DFT results

According to HSE06, La3ScSe6 in Pnnm has a calculated Eg (direct) of 0.87 eV and a calculated band gap including spin-orbit coupling of 0.81 eV.
At the r²SCAN level, PbTaNbO6 in P-31c shows a formation energy relative to the convex hull of 31 meV atom⁻¹, a cohesive energy (E_coh) of 6.46 eV/atom, a D_calc of 7.34 g cm⁻³ and a spin-orbit-corrected formation energy per atom of -2.615 eV/atom.
According to r²SCAN, Rh3Zn5 in Cmmm has an avg. Bader charge (Rh) of -0.59 e and an avg. Bader charge (Zn) of 0.35 e.
At the r²SCAN level, AsMgO6Sb in P-31c shows a conduction-band effective mass of 0.36 m₀.
According to r2SCAN+U+rVV10, Cl5In2LiMn in Cmc2_1 has an avg. Bader charge (Li) of 0.90 e, an avg. Bader charge (Mn) of 1.45 e, an avg. Bader charge (In) of 0.80 e and an avg. Bader charge (Cl) of -0.79 e.
At the HSE06 level, CoFe2O12P3 in R-3c shows a calculated Eg (direct) of 1.80 eV.
According to r2SCAN+rVV10, BiInLa4O in Cmcm has a magnitude of the Bi quadrupole coupling constant of 110 MHz, a highest-frequency Bi NQR line of 17.1 MHz, an O-site Vzz of -0.17 ×10²¹ V/m², an asymmetry parameter of the electric field gradient at O of 0.65, a magnitude of the O quadrupole coupling constant of 0.104 MHz and a highest-frequency O NQR line of 0.029 MHz.
At the r²SCAN level, BaAg2AuIn in Imm2 shows a 44 component of the elastic stiffness tensor in Voigt notation of 21.2 GPa, a 55 component of the elastic stiffness tensor in Voigt notation of 21.7 GPa and a 66 component of the elastic stiffness tensor in Voigt notation of 10.9 GPa.
According to r²SCAN, Ni2PdRb2S4 in Fmmm has a me* along b of 0.69 m₀, a c-axis electron effective mass of 1.5 m₀ and an effective mass of electrons along the crystallographic a axis of 3.7 m₀.
According to r²SCAN, Ag2GeY6 in P-62m has a volume of 27.1 Å³/atom.
According to HSE06, ordered Mg0.5Cd0.5Te in Cm has a calculated band gap Eg of 2.39 eV.
According to r²SCAN, ordered Sr0.5Ca0.5Ni4Sn2 in I422 has a PDOS(EF) of strontium 4d orbitals per eV per atom of Sr of 0.39, a PDOS(EF) of calcium 3d orbitals per eV per atom of Ca of 0.30, a PDOS(EF) of nickel 3d orbitals per eV per atom of Ni of 0.67, a PDOS(EF) of tin 5s orbitals per eV per atom of Sn of 0.051 and a PDOS(EF) of tin 5p orbitals per eV per atom of Sn of 0.42.
According to r²SCAN, GaKO6Se2 in Pnma has an n-type DOS effective mass of 0.51 m₀, an effective DOS Nc (T = 300 K) of 9.1e+18 per cm³, an energy separation to the next conduction band of 0.41 eV, an effective mass of a hole (m*h) of 3.5 m₀, a hole DOS mass mdh of 4.0 m₀ and an effective density of states in the valence band at 300 K of 2e+20 per cm³.
At the r²SCAN level, NiRu4Zr5 in P4/mmm shows an ωp of 3.18 eV, a vF,rms of 4.74 ×10⁵ m/s, a ρ0λ product of 26.1 ×10⁻¹⁶ Ω m², an ωp,min of 2.85 eV, a ħω_p (max) of 3.33 eV and a ρ × λ (best axis) of 24.7 ×10⁻¹⁶ Ω m².
At the r²SCAN level, As2Hf3Ni4Sb2 in I-42m shows a formation energy from the elements of -0.68 eV/atom.
According to r²SCAN, Ag3Ba2CaSn4 in P-4m2 has an imaginary part of the dielectric constant due to interband transitions at 0.5 eV of 59, an imaginary part of the dielectric constant due to interband transitions at 0.75 eV of 26, an imaginary part of the dielectric constant due to interband transitions at 1 eV of 23, an imaginary part of the dielectric constant due to interband transitions at 1.25 eV of 16, an imaginary part of the dielectric constant due to interband transitions at 1.5 eV of 11 and an imaginary part of the dielectric constant due to interband transitions at 2 eV of 13.